First-principles data

crystal & space group & system & functional & remark & result \\
\hline
monoclinic ZrO$_{2}$ & P2$_{1}$/c & pair made of Ca substituting for Zr and Ta substituting for Zr (CaZr–TaZr), charge 0, spin 1/2, about C1 symmetry, nucleus: Ta with 7 O at 1.85 to 2.27 Å, part of the defect, 4.4 Å from the atom with the most spin & r2SCAN on HSE06 geometries & this charge is never the stable one & net spin on the atom (in its Voronoi cell) 0.000 electrons \\
bare Rh(111) & - & ordered monolayer of the carboxylic acid C7H5F9O2 (R-COOH → RCOO* + ½ H2, R = 1H,1H,2H,2H-perfluorohexyl) & optB88-vdW on rev-vdW-DF2 geometries & this kind of calculation missed its lab check & packing density with the lowest energy per molecule (out of 2.3, 2.68 and 3.22) 3.22 molecules/nm² \\